When a Zn atom (bonded to 4 O; 3.64 Å from the defect) at an O vacancy (charge +2; the missing O was bonded to 2 In and 2 Zn; nearest metals Zn at 2.3 Å, Zn at 2.4 Å, In at 2.5 Å, In at 2.6 Å and Zn at 2.9 Å) in non-crystalline In-Zn oxide of metal composition In:Zn = 1:3 is calculated with r2SCAN (remark: not checked against measurements; a learned potential made the glass; without the cell's charged background, about 0.2 eV higher per unit of positive charge; with the core hole its sign may differ), the initial-state Zn 1s binding-energy shift (relative to its element's mean in the defect-free film) is 0.03 eV and the initial-state Zn 1s binding-energy shift (relative to the same atom without the defect) is 0.18 eV.

We ran r2SCAN on a Zn atom (with a share of the trapped electrons; neighbours O at 1.96, 2.01 and 2.21 Å; nearest metal Ga at 2.38 Å; 1.82 Å from the defect) at an O vacancy with one H 4.0 Å away (charge -1; as H on metal; the missing O was bonded to 2 Ga and 2 Zn; the metals nearest to the vacant site are Ga at 1.3 Å, Zn at 1.8 Å, Zn at 2.1 Å, Zn at 3.2 Å and Zn at 3.4 Å) in non-crystalline Ga-Zn oxide of metal composition Ga:Zn = 1:1 (remark: not checked against measurements; a learned potential made the glass; metals trap two of the electrons; without the cell's charged background, about 0.2 eV higher per unit of positive charge; with the core hole its sign may differ) and found that its initial-state Zn 1s binding-energy shift (relative to its element's mean in the defect-free film) is 0.19 eV and its initial-state Zn 1s binding-energy shift (relative to the same atom without the defect) is 0.72 eV.

We ran r2SCAN on a Zn atom (bonded to 5 O; 3.87 Å from the defect) at an O vacancy holding one H (charge +1; as H on metal; the missing O was bonded to 2 In and 2 Zn; nearest metals Zn at 1.8 Å, In at 2.2 Å, In at 2.2 Å, Zn at 2.9 Å and Zn at 3.5 Å) in a-In–Ga–Zn–O with cation ratio In:Ga:Zn = 5:1:3 (remark: not checked against measurements; a learned potential made the glass; without the cell's charged background, about 0.2 eV higher per unit of positive charge; with the core hole its sign may differ) and found that its initial-state Zn 1s binding-energy shift (relative to its element's mean in the defect-free film) is 0.05 eV and its initial-state Zn 1s binding-energy shift (relative to the same atom without the defect) is -0.01 eV.

We ran r2SCAN on a Zn atom (bonded to 4 O; 3.81 Å from the defect) at an O vacancy holding one H (charge +1; as H on metal; the missing O was bonded to 3 In; nearest metals In at 1.9 Å, In at 2.3 Å, In at 2.6 Å, Zn at 3.3 Å and Zn at 3.3 Å) in non-crystalline In-Zn oxide of metal composition In:Zn = 1:1 (remark: not checked against measurements; a learned potential made the glass; includes a lasting rearrangement of the glass; without the cell's charged background, about 0.2 eV higher per unit of positive charge; with the core hole its sign may differ) and found that its initial-state Zn 1s binding-energy shift (relative to its element's mean in the defect-free film) is 0.13 eV and its initial-state Zn 1s binding-energy shift (relative to the same atom without the defect) is -0.22 eV.

We ran r2SCAN on a Zn atom (bonded to 4 O; 3.26 Å from the defect) at an O vacancy holding two H (charge 0; as two H on metals; the missing O was bonded to 3 Ga; nearest metals Ga at 1.8 Å, Ga at 2.1 Å, Ga at 2.2 Å, Zn at 3.4 Å and Ga at 3.5 Å) in non-crystalline Ga-Zn oxide of metal composition Ga:Zn = 2:1 (remark: not checked against measurements; a learned potential made the glass; with the core hole its sign may differ) and found that its initial-state Zn 1s binding-energy shift (relative to its element's mean in the defect-free film) is -0.21 eV and its initial-state Zn 1s binding-energy shift (relative to the same atom without the defect) is 0.03 eV.

We ran r2SCAN on a Zn atom (bonded to 4 O; 3.38 Å from the defect) at an O vacancy (charge +2; the missing O was bonded to 1 Ga and 2 Zn; nearest metals Zn at 2.0 Å, Ga at 2.0 Å, Zn at 2.2 Å, Ga at 3.2 Å and Zn at 3.2 Å) in amorphous Ga-Zn oxide (Ga:Zn = 1:2) (remark: not checked against measurements; a learned potential made the glass; includes a lasting rearrangement of the glass; without the cell's charged background, about 0.2 eV higher per unit of positive charge; with the core hole its sign may differ) and found that its initial-state Zn 1s binding-energy shift (relative to its element's mean in the defect-free film) is -0.79 eV and its initial-state Zn 1s binding-energy shift (relative to the same atom without the defect) is -0.15 eV.

When a Zn atom (bonded to 5 O; 3.97 Å from the defect) at interstitial H (charge +1; as a hydroxyl; nearest metals Ga at 2.4 Å, Zn at 2.7 Å, In at 2.7 Å, Ga at 2.8 Å and In at 3.2 Å) in a-In–Ga–Zn–O with cation ratio In:Ga:Zn = 3:2:1 is calculated with r2SCAN (remark: not checked against measurements; a learned potential made the glass; without the cell's charged background, about 0.2 eV higher per unit of positive charge; with the core hole its sign may differ), the initial-state Zn 1s binding-energy shift (relative to its element's mean in the defect-free film) is -0.20 eV and the initial-state Zn 1s binding-energy shift (relative to the same atom without the defect) is -0.02 eV.

We ran r2SCAN on a Zn atom (with a share of the trapped electrons; neighbours O at 2.03, 2.04 and 2.08 Å; nearest metal Ga at 2.48 Å; 2.61 Å from the defect) at interstitial H (charge -1; as a hydroxyl; nearest metals Zn at 2.4 Å, Zn at 2.5 Å, Zn at 2.5 Å, Zn at 2.6 Å and Ga at 2.8 Å) in non-crystalline Ga-Zn oxide of metal composition Ga:Zn = 1:5 (remark: not checked against measurements; a learned potential made the glass; metals trap two of the electrons, and in HSE06 such forms are almost never as stable as charge +1; includes a lasting rearrangement of the glass; without the cell's charged background, about 0.2 eV higher per unit of positive charge; with the core hole its sign may differ) and found that its initial-state Zn 1s binding-energy shift (relative to its element's mean in the defect-free film) is 0.71 eV and its initial-state Zn 1s binding-energy shift (relative to the same atom without the defect) is 1.23 eV.

When a Zn atom (bonded to 4 O; 3.21 Å from the defect) at interstitial H (charge -1; as a hydroxyl; nearest metals Ga at 2.4 Å, Ga at 2.6 Å, Zn at 2.7 Å, Ga at 3.0 Å and Ga at 3.2 Å) in non-crystalline Ga-Zn oxide of metal composition Ga:Zn = 5:1 is calculated with r2SCAN (remark: not checked against measurements; a learned potential made the glass; metals trap two of the electrons; includes a lasting rearrangement of the glass; without the cell's charged background, about 0.2 eV higher per unit of positive charge; with the core hole its sign may differ), the initial-state Zn 1s binding-energy shift (relative to its element's mean in the defect-free film) is 0.24 eV and the initial-state Zn 1s binding-energy shift (relative to the same atom without the defect) is 0.10 eV.

We ran r2SCAN on a Zn atom (bonded to 4 O; 3.81 Å from the defect) at an O vacancy holding one H (charge +1; as H on metal; the missing O was bonded to 2 In and 1 Zn; nearest metals Zn at 2.0 Å, In at 2.1 Å, In at 2.5 Å, Zn at 2.8 Å and Zn at 3.2 Å) in non-crystalline In-Zn oxide of metal composition In:Zn = 1:5 (remark: not checked against measurements; a learned potential made the glass; without the cell's charged background, about 0.2 eV higher per unit of positive charge; with the core hole its sign may differ) and found that its initial-state Zn 1s binding-energy shift (relative to its element's mean in the defect-free film) is 0.27 eV and its initial-state Zn 1s binding-energy shift (relative to the same atom without the defect) is 0.07 eV.

We ran r2SCAN on a Zn atom (neighbours O at 1.94, 2.00 and 2.13 Å; H at 1.54 Å; nearest metal Zn at 2.83 Å; 1.54 Å from the defect) at an O vacancy with one H 3.9 Å away (charge -1; as H on metal; the missing O was bonded to 2 Ga and 1 Zn; the metals nearest to the vacant site are Ga at 1.3 Å, Ga at 2.1 Å, In at 2.1 Å, Ga at 3.3 Å and Ga at 3.4 Å) in a-In–Ga–Zn–O with cation ratio In:Ga:Zn = 1:2:1 (remark: not checked against measurements; a learned potential made the glass; metals trap two of the electrons, and in HSE06 such forms are almost never as stable as charge +1; without the cell's charged background, about 0.2 eV higher per unit of positive charge; with the core hole its sign may differ) and found that its initial-state Zn 1s binding-energy shift (relative to its element's mean in the defect-free film) is 0.57 eV and its initial-state Zn 1s binding-energy shift (relative to the same atom without the defect) is 0.43 eV.

We ran r2SCAN on a Zn atom (bonded to 5 O; 2.42 Å from the defect) at interstitial H (charge -1; as a hydroxyl; nearest metals Zn at 2.4 Å, Zn at 2.4 Å, Zn at 2.4 Å, Zn at 2.4 Å and In at 2.5 Å) in non-crystalline In-Zn oxide of metal composition In:Zn = 1:2 (remark: not checked against measurements; a learned potential made the glass; it may ionize in a larger cell; metals trap two of the electrons, and in HSE06 such forms are almost never as stable as charge +1; without the cell's charged background, about 0.2 eV higher per unit of positive charge; with the core hole its sign may differ) and found that its initial-state Zn 1s binding-energy shift (relative to its element's mean in the defect-free film) is -0.53 eV and its initial-state Zn 1s binding-energy shift (relative to the same atom without the defect) is 0.03 eV.